r2SCAN meta-GGA predicts that Mn substituting for Sc at the Σ5 (310)[001] symmetric tilt grain boundary in L1_2-Al3Sc (solute concentration at the boundary of 1 atom/1.06 nm²) (remark: not checked against measurements) has an energy of the solute at its most stable segregation site minus that on a substitutional site in bulk Al3Sc of -0.40 eV.